Computed values

We ran r2SCAN+U on CaSmNiFeO6 in P21 and found that its shear modulus of elasticity is 81 GPa and its modulus of elasticity is 209 GPa.